Computed values

Crystal  Case  Theory  Remark  new Ge-O bond length in the product [Å]  new Si-O bond length in the product [Å]
H-terminated Si0.5Ge0.5(100)-(2×1) with one H per dimer atom  etch step (*Ge)(*Si)(*SiH)GeH + H2O2(g) → (*Ge)(*Si)GeH(OH) + *SiH(OH) (H2O2 breaking the Ge-Si dimer bond), initial Ge coordination: H 1.54, Si 2.40, Si 2.46, Ge 2.44 Å, 2.46 Å bond broken, cell area 1.22 nm²  r2SCAN+rVV10  one random arrangement of the alloy  1.83  1.63